First-principles data

Ruddlesden-Popper Ba4Zr3O10, (001) film at +2% biaxial strain, space group Cmce | PBEsol (remark: not checked against measurements; its symmetry isn't settled) | deformation energy vs. the unstressed lattice 182.1 meV per formula unit | avg. in-plane stress (tensile +, compressive −) 5.3 GPa
PbTiO3 perovskite, pseudomorphic (111) layer, biaxial strain ε∥ = +2%, sp. gr. Cm | LDA (remark: not checked against measurements) | deformation energy vs. the unstressed lattice 64.5 meV per formula unit | avg. in-plane stress (tensile +, compressive −) 5.7 GPa
KNbO3 perovskite, epitaxial (111) film, 0% in-plane biaxial strain, R3m symmetry | LDA (remark: not checked against measurements; functionals give different space groups) | deformation energy vs. the unstressed lattice 0.0 meV per formula unit | avg. in-plane stress (tensile +, compressive −) 0.0 GPa
perovskite SrTiO3:Ba (4 Ba_Sr per 8 f.u.), one quasi-random cell, (110) film clamped to the lattice of SrRuO3, space group Cc | PBEsol (remark: not checked against measurements; functionals give different space groups; for one orientation of the dopants) | deformation energy vs. the unstressed lattice 11.3 meV per formula unit | avg. in-plane stress (tensile +, compressive −) -3.2 GPa | externally imposed biaxial lattice strain (tension taken as positive) -1.04 %